## Ir(111), with a quarter layer of O in fcc hollows (2×2), surface Ir atom (bonded to 9 Ir, and to Cl of the adsorbate; 1.2 Å below the adsorbate-free surface's top heavy atom; one of 2 alike) beside intact adsorbed InCl3, coverage 0.98 per nm²
RPBE ΔSCF on r2SCAN+rVV10 geometries results
remark: its lab check passed, but had no case like this; partly dissociated, with a bond stretched by over 18%
core-level Ir 4f7/2 binding energy (from the Fermi level, calibrated to one measured line): 60.49 eV
core-level Ir 4f7/2 binding-energy shift (relative to the substrate's own line): -0.32 eV